Simulation summary

MoRu (P-6m2) by PBEsol → N(E) within ~0.4 eV of E_F 0.941 states/eV per atom
hexagonal AcN(10-10) slab (No. 186), 3.7 Å film by PBEsol → γ_surf 0.75 J/m^2
Al2O3 (R3m), (11-20) surface, 9.1 Å film by MACE-MPA-0 (machine-learned potential) → γ_surf 1.38 J/m^2 [lab value: Al2O3 (phase not stated): mean surface energy 0.9 J/m²]
trigonal ordered InSe0.75S0.25 (No. 156), neutral In_S defect, 32-atom cell by r2SCAN+D3(BJ) → mean outward displacement of first-shell atoms from the defect site 0.004 Å, displacement d_max of the most displaced host atom 0.111 Å